DFT results

Q: What does HSE06+D3(BJ) give for Sb3AsO4F4 (P1) (remark: doubtful: it includes the strain energy of another functional's geometry)?
A: The ΔE_mix vs. P21 AsOF and P21 SbOF is 0.226 meV atom⁻¹.

Q: What does WC give for SbAsO2F2 (P1) (remark: doubtful: it includes the strain energy of another functional's geometry)?
A: The ΔE_mix vs. P21 AsOF and P21 SbOF is 14.69 meV atom⁻¹.